freestanding ZrO2 membrane with (-111) faces and 6 cation layers, derived from the monoclinic P21/c polymorph, bare, doped with 2 La for Zr and 1 O vacancy per 44 Å² cell, dopants in the second cation layer by r2SCAN+rVV10 (remark: not checked against measurements) => avg. effective CN of La 7.35, mean lanthanum bond length ⟨d⟩ 2.450 Å, mean La Bader charge 2.13 e, shortest interatomic distance d(La–La) 3.37 Å, distance from the O vacancy to the nearest La atom 4.14 Å, average bond vector change in regions remote from the dopants 0.11 Å
a free-standing (001) film of 6 cation layers cut from polar orthorhombic (Pca21) Hf0.5Zr0.5O2, polar axis c, Hf and Zr in alternate planes, 1×2 cell, with 2 × (OH⁻ added on the positive face and H⁺ added on the negative face), doped with 2 La for Hf and 1 O vacancy per 53 Å² cell, dopants in the outermost cation layer at the polarization's positive face by r2SCAN+rVV10 (remark: not checked against measurements; includes a lasting rearrangement of the host) => avg. effective CN of La 6.2, mean lanthanum bond length ⟨d⟩ 2.460 Å, mean La Bader charge 2.17 e, shortest interatomic distance d(La–La) 3.69 Å, distance from the O vacancy to the nearest La atom 2.23 Å, average bond vector change in regions remote from the dopants 0.02 Å